Calculated properties

formula	space group	case	method	formation energy [eV per atom]	measured
orthorhombic TiWMnCo$_{3}$Ge$_{3}$	Pmn2$_{1}$, no. 31	-	r2SCAN	-0.25	-
rock-salt SrSe	Fm$\bar{3}$m, no. 225	NSP calculation	r2SCAN	-2.38	SrSe (Fm-3m): formation enthalpy = -385.8 kJ/mol (298 K)
cubic MnCu$_{7}$	Fm$\bar{3}$m, no. 225	-	r2SCAN	0.01	-
orthorhombic CdSiAs$_{2}$	Pna2$_{1}$, no. 33	-	r2SCAN	-0.20	CdSiAs2 (I-42d): formation enthalpy = -74.5 kJ/mol